First-principles data

crystal  symmetry  method  magnetization M [μ_B/atom]  expt.
Na6Ti2CrF18  P321  r²SCAN  0.07  -
Mn₃CdZn₂  Cmmm, #65  r²SCAN  1.93  -
CoFe  R3̄m, #166  GGA-PBEsol  2.00  CoFe (CuZn type, Pm-3m): saturation moment per atom 2.35 μB (0 K, ordered state)
BaCd₂V₂O₈  R3̄, #148  PBE+U  0.00  -